Calculations on mercury substituting for zirconium (Hg_{Zr}) in monoclinic ZrO2 (#14) (charge -1, spin 1/2, about C1 symmetry, nucleus: Zr with 7 O at 2.01 to 2.33 Å, 4.67 Å from the atom with the most spin) with HSE (remark: this charge is never the stable one; the isotropic part lacks core polarization) yield a b(⁹¹Zr) (axial hf coupling, A∥ = a + 2b) of -2.85 MHz.